DFT results

ZrF4 (amorphous), reaction Zr(NMe2)* + F* + Ga(NMe2)3(g) → Zr(NMe2)2* + GaF(NMe2)2(g) at a top Zr atom (originally bonded to 6 F), 1.39 nm² cell; ωB97M-V//r2SCAN+rVV10 (remark: not checked against measurements; a state may be metastable; one site of one small amorphous model); reaction energy of the ligand's uptake: 0.46 eV
fluorinated monoclinic HfO2(-111), with 18.3 F per nm², reaction Hf* + F* + SiH4(g) → HfH* + SiH3F(g) at a top Hf atom (originally bonded to 6 F; already out on the surface, 6.3 Å from its lattice site), in a rebuilt form of the surface, 1.31 nm² cell; RPBE//r2SCAN+rVV10 (remark: not checked against measurements; the surface has many rebuilt forms, and lower ones may exist; the surface is metastable, as it has a lower form); reaction energy of the ligand's uptake: 1.83 eV